Calculated properties

## Ge4Se3S [P-1], Ta replacing Ge (Ta_Ge), an ordered alloy, on the 2i site with 1 S + 2 Se neighbours at a mean 2.53 Å
hybrid DFT (HSE06) results
remark: spin-orbit coupling matters here, and is left out; less sure for a partly filled d or f shell
transition level above valence band (+2/+1): 0.37 eV
transition level below conduction band (+2/+1): 1.10 eV
transition level above valence band (+1/0): 0.73 eV
transition level below conduction band (+1/0): 0.73 eV
transition level above valence band (0/-1): 1.12 eV
transition level below conduction band (0/-1): 0.35 eV

## α-aluminum oxide [R-3c], Fe interstitial (Fe_i), net spin 2 μB at charge +2 and 3 μB at charge +1, in a metastable form at charge +2
DFT (r2SCAN) results
remark: a lower electronic state was found; this method missed its lab check
transition level above valence band (+2/+1): 3.30 eV
transition level below conduction band (+2/+1): 3.85 eV

## isolated Ni atom dissolved in low-density a-SiO2, mean over cells' lowest sites
DFT (r2SCAN) results
remark: not checked against measurements; the glass is a bond-switching model
transition level above valence band (+2/+1): 1.31 eV
transition level above valence band (+1/0): 3.86 eV
transition level above valence band (0/-1): 4.97 eV

## zircon (ZrSiO4), H interstitial adjacent to Al replacing Si (H_i–Al_Si), in its lowest form at each charge
DD-r²SCAN results
remark: the pair may not be bound; not checked against measurements
transition level above valence band (0/-2): 5.98 eV
pressure coefficient of the transition level's height above the valence band (0/-2): 10 meV/GPa
pressure coefficient of the transition level's depth below the conduction band (0/-2): 17 meV/GPa

## normal spinel magnesium aluminate, Re replacing Al (Re_Al)
DD-RSH-CAM results
remark: spin-orbit coupling matters here, and is left out; less sure for a partly filled d or f shell; the carriers may be the host's own; a charge may not be stable; the host's gap may be too wide
transition level above valence band (+4/+3): 0.89 eV
transition level below conduction band (+4/+3): 8.35 eV

## luzonite Ga3AlAs4, Pd replacing Al (Pd_Al), an ordered alloy
r²SCAN with HSE06 band edges results
remark: less sure for a partly filled d or f shell
transition level above valence band (+1/0): 0.30 eV
transition level below conduction band (+1/0): 1.37 eV
transition level above valence band (0/-1): 0.74 eV
transition level below conduction band (0/-1): 0.93 eV
transition level above valence band (-1/-2): 1.26 eV
transition level below conduction band (-1/-2): 0.41 eV

## zinc-blende CdS [F-43m], interstitial Li
DD-RSH-CAM + a hydrogenic model with r²SCAN's band mass results
remark: a lower state may be missing; this method missed its lab check
transition level above valence band (+1/0): 2.65 eV
transition level below conduction band (+1/0): 0.03 eV
experimental value: CdS (P63mc): defect level below the conduction band 28.6 meV (for Li, interstitial donor), defect level below the conduction band 28.6 meV (for Li, donor, interstitial)

## Ni atom inserted into amorphous ZrSiO4, mean over cells' lowest sites
HSE06 on r²SCAN geometries results
remark: not checked against measurements; a learned potential made the glass
transition level above valence band (+2/+1): 3.42 eV
transition level above valence band (+1/0): 4.42 eV

## wurtzite beryllium oxide, B replacing Be (B_Be), net spin 1 μB at charge -2 and 0 μB at charge -3, in a metastable form at charge -2
DFT (r2SCAN) results
remark: one charge is never the lowest (negative U); this method missed its lab check
transition level above valence band (-2/-3): 7.19 eV
transition level below conduction band (-2/-3): 1.37 eV

## Ga7AlAs8 [F-43m], Cr on Al's site, an ordered alloy
DD-RSH-CAM results
remark: spin-orbit coupling matters here, and is left out; may be too deep; less sure for a partly filled d or f shell; this method missed its lab check
transition level above valence band (0/-1): 0.44 eV
transition level below conduction band (0/-1): 1.27 eV

## monoclinic gallium(III) oxide, vacant Ga site adjacent to N replacing O (Va_Ga–N_O), on the Ga site with 4 O neighbours at a mean 1.84 Å and the O site with 3 Ga neighbours at a mean 1.87 Å, net spin 0 μB at charge +2 and 1 μB at charge +1
HISS results
remark: one charge is never the lowest (negative U); the same atoms are lower as another defect; it has rearranged away from the named sites; this method missed its lab check
transition level above valence band (+2/+1): 3.19 eV
transition level below conduction band (+2/+1): 2.20 eV

## single Mo impurity atom in amorphous BN with sp² bonding, mean over cells' lowest sites
DFT (r2SCAN) results
remark: not checked against measurements; the glass is a bond-switching model; the guest binds to a flaw of the glass in some cells; inside a band
transition level above valence band (+3/+2): -1.15 eV